Simulation summary

- Si4GeC3 [P-43m], -0.8% biaxial strain in the (001) plane: optB88-vdW cell volume per atom 12.8 Å³/atom